BaMgGaSn2 (I-4m2) | PBEsol (remark: without LO-TO splitting) | top optical phonon: 220 cm-1
ordered In0.2Ga0.8P0.6As0.4 (R3m), +1.5% uniaxial strain along [11-20], other dimensions held | SevenNet-0+D3(BJ) (machine-learned potential) (remark: without LO-TO splitting) | top optical phonon: 351 cm-1